{"compound": "Ca and Sn co-doped wurtzite GaN (8.33% and 8.33% of cation sites, respectively)", "system": "stress-free, one quasi-random Ga40Ca4Sn4N48 cell, single domain", "method": "r²SCAN+rVV10", "frozen-ion piezoelectric stress coefficient e33 [C/m2]": -0.78, "piezoelectric tensor component e33, internal-displacement contribution [C/m2]": 1.79, "elastic constant C33 without internal-strain relaxation [GPa]": 407}
{"compound": "wurtzite GaN in which Mg replaces 8.33% of the cations and O replaces 8.33% of the anions", "system": "stress-free, one quasi-random Ga44Mg4N44O4 cell, single domain", "method": "r²SCAN+rVV10", "frozen-ion piezoelectric stress coefficient e33 [C/m2]": -0.79, "piezoelectric tensor component e33, internal-displacement contribution [C/m2]": 1.68, "elastic constant C33 without internal-strain relaxation [GPa]": 439}
{"compound": "HfO₂:Zr in the polar orthorhombic phase at 50% cation substitution, the dopants filling adjacent (010) cation planes in turn", "system": "stress-free, Hf16Zr16O64 cell, single domain, axis 1 the long one and 3 along the polarization as counted from fluorite", "method": "r²SCAN+rVV10", "frozen-ion piezoelectric stress coefficient e33 [C/m2]": 0.64, "piezoelectric tensor component e33, internal-displacement contribution [C/m2]": -2.17, "elastic constant C33 without internal-strain relaxation [GPa]": 439}
{"compound": "La-doped polar orthorhombic Hf₀.₅Zr₀.₅O₂ (Pca2₁) with La on 18.8% of cation sites and charge-compensating vacancies on 4.69% of O sites", "system": "stress-free, one quasi-random Hf13Zr13La6O61 cell, single domain, axis 1 the long one and 3 along the polarization as counted from fluorite", "method": "r²SCAN+rVV10", "remark": "the polar phase is strongly distorted; functionals disagree widely", "frozen-ion piezoelectric stress coefficient e33 [C/m2]": 0.38, "piezoelectric tensor component e33, internal-displacement contribution [C/m2]": -0.44}
{"compound": "Lu- and Ta-codoped o-ZrO₂ (Pca2₁), Lu at 6.25% and Ta at 6.25% of the cation sublattice", "system": "stress-free, one quasi-random Zr28Lu2Ta2O64 cell, single domain, axis 1 the long one and 3 along the polarization as counted from fluorite", "method": "r²SCAN+rVV10", "frozen-ion piezoelectric stress coefficient e33 [C/m2]": 0.66, "piezoelectric tensor component e33, internal-displacement contribution [C/m2]": -2.29, "elastic constant C33 without internal-strain relaxation [GPa]": 424}
{"compound": "Pca2_1 ZrO₂:(Gd,Ti) with 6.25% Gd and 3.12% Ti on the cation sublattice and 1.56% charge-compensating V_O on the O sublattice", "system": "stress-free, one quasi-random Zr29Gd2TiO63 cell, single domain, axis 1 the long one and 3 along the polarization as counted from fluorite", "method": "r²SCAN+rVV10", "frozen-ion piezoelectric stress coefficient e33 [C/m2]": 0.60, "piezoelectric tensor component e33, internal-displacement contribution [C/m2]": -2.05, "elastic constant C33 without internal-strain relaxation [GPa]": 419}
{"compound": "wurtzite GaN with Lu on 4.17% of the cation sites", "system": "stress-free, one quasi-random Ga46Lu2N48 cell, single domain", "method": "r²SCAN+rVV10", "frozen-ion piezoelectric stress coefficient e33 [C/m2]": -0.87, "piezoelectric tensor component e33, internal-displacement contribution [C/m2]": 1.74, "elastic constant C33 without internal-strain relaxation [GPa]": 448}
{"compound": "wurtzite ZnO with Li on 4.17% of the cation sites and In on 4.17% of the cation sites", "system": "stress-free, one quasi-random Zn44Li2In2O48 cell, single domain", "method": "r²SCAN+rVV10", "frozen-ion piezoelectric stress coefficient e33 [C/m2]": -0.64, "piezoelectric tensor component e33, internal-displacement contribution [C/m2]": 2.06, "elastic constant C33 without internal-strain relaxation [GPa]": 305}
{"compound": "polar orthorhombic (Pca21) HfO2", "system": "(011) film at -3% biaxial strain, single domain, axis 1 the long one and 3 along the polarization as counted from fluorite", "method": "r²SCAN+rVV10", "frozen-ion piezoelectric stress coefficient e33 [C/m2]": 0.64, "piezoelectric tensor component e33, internal-displacement contribution [C/m2]": -2.25, "elastic constant C33 without internal-strain relaxation [GPa]": 491}
{"compound": "boron-doped wurtzite GaN (8.33% of cation sites)", "system": "(0001) film at 0% biaxial strain, one quasi-random Ga44B4N48 cell, single domain", "method": "r²SCAN+rVV10", "frozen-ion piezoelectric stress coefficient e33 [C/m2]": -0.87, "piezoelectric tensor component e33, internal-displacement contribution [C/m2]": 1.46, "elastic constant C33 without internal-strain relaxation [GPa]": 489}
{"compound": "wurtzite Ga0.75Sc0.25N with compensating vacancies on 4.17% of the cation sites and compensating vacancies on 4.17% of the N sites", "system": "stress-free, one quasi-random Ga34Sc12N46 cell, single domain", "method": "r²SCAN+rVV10", "frozen-ion piezoelectric stress coefficient e33 [C/m2]": -0.81, "piezoelectric tensor component e33, internal-displacement contribution [C/m2]": 1.62, "elastic constant C33 without internal-strain relaxation [GPa]": 366}
{"compound": "wurtzite GaN with Zn on 12.5% of the cation sites and Ti on 12.5% of the cation sites", "system": "stress-free, one quasi-random Ga36Zn6Ti6N48 cell, single domain", "method": "r²SCAN+rVV10", "frozen-ion piezoelectric stress coefficient e33 [C/m2]": -0.97, "piezoelectric tensor component e33, internal-displacement contribution [C/m2]": 1.95, "elastic constant C33 without internal-strain relaxation [GPa]": 427}
{"compound": "Ba-doped polar orthorhombic HfO₂ (Pca2₁) with Ba on 3.12% of cation sites and charge-compensating vacancies on 1.56% of O sites", "system": "(111) film at +3% biaxial strain, one quasi-random Hf31BaO63 cell, single domain, axis 1 the long one and 3 along the polarization as counted from fluorite", "method": "r²SCAN+rVV10", "remark": "functionals disagree widely", "frozen-ion piezoelectric stress coefficient e33 [C/m2]": 0.55, "piezoelectric tensor component e33, internal-displacement contribution [C/m2]": -2.83}
{"compound": "Li and Hf co-doped wurtzite GaN (2.08% and 4.17% of cation sites, respectively)", "system": "stress-free, one quasi-random Ga45Hf2LiN48 cell, single domain", "method": "r²SCAN+rVV10", "frozen-ion piezoelectric stress coefficient e33 [C/m2]": -0.87, "piezoelectric tensor component e33, internal-displacement contribution [C/m2]": 1.79, "elastic constant C33 without internal-strain relaxation [GPa]": 447}
{"compound": "Gd-doped polar orthorhombic Hf₀.₅Zr₀.₅O₂ (Pca2₁) with Gd on 6.25% of cation sites and charge-compensating vacancies on 1.56% of O sites", "system": "(111) film at +1% biaxial strain, one quasi-random Hf15Zr15Gd2O63 cell, single domain, axis 1 the long one and 3 along the polarization as counted from fluorite", "method": "r²SCAN+rVV10", "frozen-ion piezoelectric stress coefficient e33 [C/m2]": 0.59, "piezoelectric tensor component e33, internal-displacement contribution [C/m2]": -1.97, "elastic constant C33 without internal-strain relaxation [GPa]": 418}
{"compound": "wurtzite Al0.75Sc0.25N with Si on 6.25% of the cation sites and compensating vacancies on 2.08% of the cation sites", "system": "stress-free, one quasi-random Al32Sc12Si3N48 cell, single domain", "method": "r²SCAN+rVV10", "frozen-ion piezoelectric stress coefficient e33 [C/m2]": -0.50, "piezoelectric tensor component e33, internal-displacement contribution [C/m2]": 2.73, "elastic constant C33 without internal-strain relaxation [GPa]": 399}